Relaxed structures from a DFT study of a free-standing 0.71 nm thick (001) film of TiSi2 (Cmcm); 4 atomic layers

They can include metastable forms, forms that only their symmetry keeps from distorting, and reference structures, such as a clean host or a free molecule. Many lattices were held, and may come from another functional.

A film (8 Si and 4 Ti atoms), relaxed in PBEsol:
12
Lattice="3.5282 0 0 1.7641 6.7629 0 0 0 20.3" pbc="T T F"
Si 1.764 0.596 7.393
Si 3.528 3.403 7.515
Ti 1.764 5.413 7.573
Ti 3.528 1.356 9.219
Si 1.764 3.389 9.208
Si 3.528 5.944 9.287
Si 1.764 0.819 11.013
Si 3.528 3.374 11.092
Ti 1.764 5.407 11.081
Ti 3.528 1.35 12.727
Si 1.764 3.36 12.785
Si 3.528 6.167 12.907

A film (8 Si and 4 Ti atoms), relaxed in r2SCAN:
12
Lattice="3.5282 0 0 1.7641 6.7629 0 0 0 20.3" pbc="T T F"
Si 1.764 0.579 7.369
Si 3.528 3.398 7.511
Ti 1.764 5.405 7.554
Ti 3.528 1.359 9.21
Si 1.764 3.392 9.2
Si 3.528 5.966 9.279
Si 1.764 0.797 11.021
Si 3.528 3.371 11.1
Ti 1.764 5.404 11.09
Ti 3.528 1.358 12.746
Si 1.764 3.365 12.789
Si 3.528 6.184 12.931
